{"compound": "Ag2TlAsS4", "space_group": "I222", "system": "(001) surface, 12.1 Å film", "method": "v2-sregTM", "ionization potential [eV]": 5.4}
{"compound": "hexagonal NiSiTa", "space_group": "#189", "system": "neutral Ni vacancy, supercell size: 27 atoms", "method": "PBEsol", "DOS within ~0.4 eV of EF [states/eV per atom]": 0.627}
{"compound": "orthorhombic AuCu2Pd6Sn3", "space_group": "#47", "system": "neutral Cu vacancy, supercell size: 24 atoms", "method": "r2SCAN", "DOS within ~0.4 eV of EF [states/eV per atom]": 0.383}
{"compound": "trigonal Cd2CsKSb2", "space_group": "#164", "method": "r2SCAN", "reciprocal of the direction-averaged inverse hole effective mass [m0]": 0.077}